Calculated properties

When O dopant on the As sublattice at the Ga-core Lomer dislocation (pure edge) in GaAs (gallium(III) arsenide) (space group F-43m, #216) (Burgers vector 1/2⟨110⟩, line along ⟨110⟩, glide plane (001), core structure: 5/7 ring, one defect per 16.0 Å of line) is calculated with r²SCAN (remark: the crystal between the cell's cores is strongly sheared), the distance from O to its nearest atom (at the core, charge +1) is 1.92 Å, the Löwdin charge of O (at the core, charge +1) is -0.67 e, the distance of its best site from the core's centre (charge +1) is 3.7 Å and the excess Voronoi volume of its best site in the clean core (charge +1) is -6.0 %.